First-principles data

Q: What does r2SCAN give for a (110) slab of GdMgSn (space group I4/mmm)?
A: The E_surf is 0.98 J m⁻².